Computed values

Task: estimate the PBE result for a 2D sheet of In3GaSe3S (biaxially strained in plane by +1.2%) (remark: doubtful).
Answer: VBM depth below vacuum 5.86 eV

Q: What does PBE give for Au3Zn [Pm-3m]?
A: The frequency of the lowest Γ-point optical mode (negative values denote imaginary frequencies) is 63.32 cm⁻¹.

Q: What does PBE give for Na6Cl5Br [Cmmm]?
A: The compression modulus is 23 GPa.

Q: What does PBE give for TiTa3C4 [Pmmm] (on the lattice of ZrTa3C4)?
A: The mean nearest-neighbor separation is 2.252 angstrom and the mean distance between the titanium site and the 6 closest atoms is 2.259 angstrom.

Q: What does r2SCAN give for Fe6PdNi [P4/mmm] (-4.5% isotropic strain within the (001) plane)?
A: The electronic density of states near the Fermi level (within about 0.2 eV) is 0.810 states/eV per atom, the spin polarization near the Fermi level is -67.18 % and the largest local magnetic moment (spin contribution) is 2.912 μB.

Q: What does PET-OMat-S (machine-learned potential) give for Ru2B3C [Pmn2_1]?
A: The frequency of the lowest Γ-point optical mode (negative values denote imaginary frequencies) is -117.9 cm⁻¹.

Q: What does PBEsol give for Mg3ZnSe4 [Pm-3m]?
A: The compression modulus is 69 GPa.

Task: estimate the PBEsol result for Ti6TaVC4 [Cm] (remark: doubtful: it includes the strain energy of another functional's geometry).
Answer: ΔHf -0.67 eV/atom